Within r2SCAN, a Ga atom (bonded to 4 O; 3.92 Å from the defect) at an O vacancy holding one H (charge +1; as H on metal; the missing O was bonded to 1 In, 1 Ga and 1 Zn; nearest metals Zn at 1.8 Å, Ga at 2.2 Å, In at 2.2 Å, Ga at 3.2 Å and Zn at 3.7 Å) in underdense amorphous InGaZnO4 of density 4.75 g/cm³ (remark: not checked against measurements; a learned potential made the glass; without the cell's charged background, about 0.2 eV higher per unit of positive charge; with the core hole its sign may differ) is found to have an initial-state Ga 1s binding-energy shift (relative to its element's mean in the defect-free film) of 0.44 eV and an initial-state Ga 1s binding-energy shift (relative to the same atom without the defect) of 0.15 eV.

Within r2SCAN, a freestanding 0.69 nm thick membrane with (111) surface orientation, made of tetragonal titanium aluminide [No. 123] (indices of the four-atom cell, 3 atomic layers) (remark: magnetic here, unlike the bulk, perhaps spuriously; functionals differ widely on its moments) is found to have a density of states at the Fermi level of 0.591 states/(eV atom).

Within r2SCAN, the V_B–O complex in hexagonal titanium diboride [No. 191] (O next to 1 B, including the vacancy's formation, O taken from H2O with release of H2, removed B referred to the pure element) (remark: not checked against measurements) is found to have a solution energy (without zero-point energy) of 4.94 eV and a solution energy (with zero-point energy) of 4.73 eV.

A substitutional rhodium impurity at the silicon site (Rh_Si) in cubic cobalt monosilicide [No. 198] was studied in RPBE (remark: it's magnetic in only some functionals), where its local magnetic moment of the Rh defect atom along the cell's equals 0.00 μB.

Within RPBE//rev-vdW-DF2, the reaction Ir(MeCp)(chd)* → Ir(cyclo[CH2CHCHCHCHCH])(MeCp)* + H* on Ir(111) precovered with 5.0 O per nm² (1.61 nm² cell, chd: 1,3-cyclohexadiene) is found to have an energy of the transition state less that on the clean surface, both relative to the gas of -0.20 eV.

the gas-phase reaction CuCp(SMe2) → CuCp + Me2S was studied in a collision-limit estimate on CCSD(T)//PBE0-D3(BJ) (remark: not checked against measurements), where its log10 of an upper bound on the high-pressure rate constant in s⁻¹ (200 °C) equals -1.7, its log10 of an upper bound on the high-pressure rate constant in s⁻¹ (300 °C) equals 1.6 and its log10 of an upper bound on the high-pressure rate constant in s⁻¹ (400 °C) equals 4.0.

Within scalar-relativistic MP2, the S + Xe system (two neutral atoms in free space) (lowest electronic state found, classical scattering by the repulsive part of the potential, by centre-of-mass energy) (remark: not checked against measurements) is found to have a momentum-transfer cross section (at 100 eV) of 4.74 Å², a momentum-transfer cross section (at 300 eV) of 2.80 Å² and a momentum-transfer cross section (at 1000 eV) of 1.38 Å².

Within r²SCAN+rVV10, GaEt3 adsorbed on bare Pt(111) (coverage 0.94 per nm², intact) (remark: at best metastable, as a reacted form is lower in r2SCAN+rVV10) is found to have a deformation energy of the surface of 0.02 eV, a deformation energy of the adsorbate of 0.26 eV, an interaction energy of the deformed adsorbate and surface of -1.79 eV and a nonlocal dispersion term of the adsorption energy of -0.86 eV.